r2SCAN+rVV10 run on bare Ti(0001) surface, surface Ti atom (bonded to 9 Ti, and to S of the adsorbate; 0.2 Å above the adsorbate-free surface's top heavy atom; one of 2 alike) beside reacted EtSH (split into C2H5S (on Ti) and H (on Ti)), at a coverage of 0.84/nm² (remark: other products may be lower) finished: minimum bond distance r_min(Ti–Ti) = 2.84 Å, maximum bond distance r_max(Ti–Ti) = 3.06 Å, Ti(surface)-S(adsorbate) bond distance = 2.71 Å